DFT results

crystal  space group  functional  formation energy per atom [eV per atom]
Mg2Cd2Se2TeS  No. 1  r²SCAN  -1.05
IrIn2  No. 225  r²SCAN  -0.29